Compound, Space group, Case, Functional, Result
TiVRu₄Ge₂, R-3m, "double counting: fixed, bands: r2scan, kelvin: 600", "r2SCAN+DMFT at 600 K with a fixed double counting, paramagnetic", DMFT gap in the paramagnetic phase 0.0 eV; largest long-lived local moment along one axis in paramagnetic DMFT 0.94 μ_B; largest instantaneous local magnetic moment along one axis from DMFT 1.93 μ_B
La2VO5, I41/amd, -, r2SCAN+U, theoretical minimum direct band gap 1.15 eV